Calculated properties

CdGeI4, sheet by PW91 => electron affinity 3.87 eV
MoS<sub>2</sub> (moly disulfide), two-dimensional (2D) nanosheet, -0.8% in-plane uniaxial strain perpendicular to the shortest lattice vector by PBE => electron affinity 4.25 eV
ordered In<sub>0.5</sub>Ga<sub>0.5</sub>S, two-dimensional (2D) nanosheet by PBEsol+SOC (remark: doubtful) => electron affinity 4.48 eV
MoSeTe, two-dimensional (2D) nanosheet by HSE06 (remark: doubtful) => electron affinity 3.21 eV